{"compound": "Ti6MnP2", "space_group": "P-62m", "method": "PBEsol+DMFT", "largest local d moment surviving at long times in the paramagnet [μ_B]": 0.345, "maximum instantaneous local moment of a d shell [μ_B]": 1.948, "quasiparticle mass enhancement": 1.266}
{"compound": "MnFeSi2", "space_group": "P2_1", "method": "PBEsol+DMFT", "largest local d moment surviving at long times in the paramagnet [μ_B]": 0.539, "maximum instantaneous local moment of a d shell [μ_B]": 1.890, "quasiparticle mass enhancement": 1.534}
{"compound": "AgBC4N4 (silver tetracyanoborate)", "space_group": "P-43m", "system": "substitutional Ru on the Ag site, 1/4 substitution", "method": "PBEsol+DMFT", "largest local d moment surviving at long times in the paramagnet [μ_B]": 2.480, "maximum instantaneous local moment of a d shell [μ_B]": 2.638}
{"compound": "Na4MoN2O2", "space_group": "P-1", "system": "F substituting for O (4-fold site), 1 in 8", "method": "PBEsol+DMFT", "largest local d moment surviving at long times in the paramagnet [μ_B]": 0.752, "maximum instantaneous local moment of a d shell [μ_B]": 1.726}
{"compound": "Nb2CN", "space_group": "Cmc21", "method": "PBEsol+DMFT", "largest local d moment surviving at long times in the paramagnet [μ_B]": 0.073, "maximum instantaneous local moment of a d shell [μ_B]": 1.629, "quasiparticle mass enhancement": 1.088}
{"compound": "AuRhO2", "space_group": "P6_3/mmc", "system": "neutral interstitial O, supercell of 32 atoms", "method": "PBEsol+DMFT", "largest local d moment surviving at long times in the paramagnet [μ_B]": 0.037, "maximum instantaneous local moment of a d shell [μ_B]": 1.024}
{"compound": "ScCoCuSn", "space_group": "F-43m", "system": "neutral Sn-on-Sc antisite, supercell of 32 atoms", "method": "PBEsol+DMFT", "largest local d moment surviving at long times in the paramagnet [μ_B]": 0.408, "maximum instantaneous local moment of a d shell [μ_B]": 1.413}
{"compound": "FeIr3", "space_group": "Pm-3m", "system": "substitutional In on the Fe site, 1/8 substitution", "method": "PBEsol+DMFT", "largest local d moment surviving at long times in the paramagnet [μ_B]": 1.088, "maximum instantaneous local moment of a d shell [μ_B]": 2.107}